When Li2NaInI4 (P2/m) is calculated with PBEsol, the polycrystalline shear wave velocity is 1.442 km/s and the θ_D from elastic constants is 152.4 K.